Calculated properties

Ga3PSb2 (space group P3m1) by DFT (r2SCAN) => lattice constant a 4.169 Å, lattice constant c 20.65 Å, mass per unit volume 5.168 g/cm3, average distance from each atom to its closest neighbor 2.516 Å
monoclinic Ga2In3P2Sb3 (space group C2), -0.8% isotropic strain within the (010) plane by DFT (r2SCAN) => lattice constant a 13.54 Å, unit-cell parameter b 6.179 Å, lattice constant c 9.531 Å, mass per unit volume 5.339 g/cm3, average distance from each atom to its closest neighbor 2.509 Å, minimum distance from Sb to its nearest neighbors 2.638 Å
rhombohedral Al4InPAs4 (space group R3m) by DFT (r2SCAN) => lattice constant a 4.043 Å, lattice constant c 49.65 Å, mass per unit volume 3.922 g/cm3, average distance from each atom to its closest neighbor 2.448 Å, minimum distance from P to its nearest neighbors 2.377 Å, d_max from P to its first coordination shell 2.443 Å
Ba2Sb2O5 (space group P21/c) by DFT (r2SCAN) => lattice constant a 7.212 Å, unit-cell parameter b 7.578 Å, lattice constant c 5.966 Å, mass per unit volume 6.120 g/cm3, average distance from each atom to its closest neighbor 2.120 Å, ∠(a, c) of the conventional cell 95.44 °
monoclinic Al2GaScN4 (space group Cm) by DFT (r2SCAN) => lattice constant a 11.77 Å, unit-cell parameter b 3.223 Å, lattice constant c 5.582 Å, mass per unit volume 4.002 g/cm3, average distance from each atom to its closest neighbor 1.919 Å, ∠(a, c) of the conventional cell 118.3 °
rhombohedral AlGa3P4 (space group R3m) by DFT (PBEsol) => lattice constant a 3.850 Å, lattice constant c 37.72 Å, mass per unit volume 3.705 g/cm3, average distance from each atom to its closest neighbor 2.356 Å, minimum distance from Al to its nearest neighbors 2.358 Å, d_max from Al to its first coordination shell 2.364 Å
hexagonal SrLiP (space group P-6m2) by DFT (r2SCAN) => lattice constant a 4.282 Å, lattice constant c 4.250 Å, mass per unit volume 3.088 g/cm3, average distance from each atom to its closest neighbor 2.735 Å
hexagonal tantalum nitride (TaN) (space group P-62m), +0.8% isotropic strain within the (0001) plane by DFT (r2SCAN) => lattice constant a 5.243 Å, lattice constant c 2.899 Å, mass per unit volume 14.07 g/cm3, average distance from each atom to its closest neighbor 2.092 Å, minimum distance from Ta to its nearest neighbors 2.052 Å, d_max from Ta to its first coordination shell 2.172 Å [experimental value: unstrained TaN (hexagonal, P-62m): density 14.36 g/cm³ (theoretical (X-ray) density); unstrained TaN (ε, hexagonal, P-62m): a = 5.191, c = 2.906 Å]
In2BiSbS2 (space group Cm), -3% uniaxial strain along [010] by r2SCAN+D3(BJ) => lattice constant a 12.27 Å, unit-cell parameter b 3.916 Å, lattice constant c 7.923 Å, mass per unit volume 5.867 g/cm3, average distance from each atom to its closest neighbor 2.634 Å, minimum distance from In to its nearest neighbors 2.542 Å
tetragonal RuMnLaP2 (space group I-4m2) by DFT (r2SCAN) => lattice constant a 3.994 Å, lattice constant c 10.62 Å, mass per unit volume 6.996 g/cm3, average distance from each atom to its closest neighbor 2.461 Å, average bond length from La to its 22 closest atoms 3.450 Å
hexagonal CoVGe (space group P63/mmc) by DFT (r2SCAN) => lattice constant a 4.086 Å, lattice constant c 5.078 Å, mass per unit volume 8.256 g/cm3, average distance from each atom to its closest neighbor 2.419 Å, minimum distance from Ge to its nearest neighbors 2.359 Å, d_max from Ge to its first coordination shell 2.679 Å
monoclinic BiScO3 (space group Cc), -1.5% isotropic strain within the (001) plane by DFT (PBEsol) => lattice constant a 9.680 Å, unit-cell parameter b 5.696 Å, lattice constant c 10.07 Å, mass per unit volume 7.594 g/cm3, average distance from each atom to its closest neighbor 2.102 Å, minimum distance from Bi to its nearest neighbors 2.199 Å